formula & case & theory & remark & interlayer binding energy (per interface) [meV/Å²] \\
\hline
5-layer stack of BN in Ab Bc Ca Bc Ca stacking & stacking listed bottom to top, anions in uppercase & rev-vdW-DF2 & not checked against measurements; this method probably binds layers somewhat too strongly & 21.32 \\
a 4-layer stack of H-MoTe2 in AbA BaB AcA CaC stacking & sites lettered from the bottom, anions in capitals & rev-vdW-DF2 & not checked against measurements; sensitive to the choice of valence shells & 23.64 \\